Simulation summary

Cd3ZnTe4 (I-42m) by DD-RSH-CAM with spin-orbit coupling -> computed E_g^dir − E_g (DD-RSH-CAM) 0.00 eV
ZnAlAsSe (R3m, #160) by DD-RSH-CAM with spin-orbit coupling -> computed E_g^dir − E_g (DD-RSH-CAM) 0.00 eV